Calculated properties

According to RPBE//rev-vdW-DF2, Cu(111): C<sub>2</sub>H<sub>4</sub>* → 2 CH<sub>2</sub>* (remark: the saddle has no imaginary mode on a rigid slab; the reactant is unbound in this method, so this means little) has a forward activation barrier from the adsorbed reactant of 1.99 eV.

At the RPBE//rev-vdW-DF2 level, the reaction Ru(PhEt)* → Ru(cyclo[C(CHCH3)CHCHCHCHCH])* + H* on Ru(10-11) (PhEt: ethylbenzene) shows a forward activation barrier from the adsorbed reactant of 0.82 eV.